Simulation summary

crystal & symmetry & theory & average volume per atom [Å³/atom] \\
\hline
Ca₄Ir₂PdPtN₄ & Fmmm & r2SCAN meta-GGA & 16.8 \\